DFT results

We ran MACE-MPA-0 (machine-learned potential) on SrGa2Se4 (space group Cccm) (+2.4% biaxial strain in the (010) plane, other dimensions held) and found that its strain energy is 8.434 meV atom⁻¹ and its average of the two in-plane principal stresses (tension taken as positive) is 1.876 GPa.